First-principles data

- In1 Ir1 Mg1 Zr1 (F-43m): r2SCAN (remark: without LO-TO splitting) highest Γ-point phonon frequency 293 cm^-1
- BaHfS3 (barium hafnium sulfide) (R-3c): SOGGA11-X calculated E_gap 3.63 eV
- Zn5Cu4 (I4/mmm), on the lattice of Au5Cu4: SG4 density of states N(E) averaged over approximately EF ± 0.2 eV 0.253 states/eV per atom
- Ag3 Au1 La2 Si4 (C222), P = 4.5 GPa: vdW-DF-cx density of states N(E) averaged over approximately EF ± 0.2 eV 0.247 states/eV per atom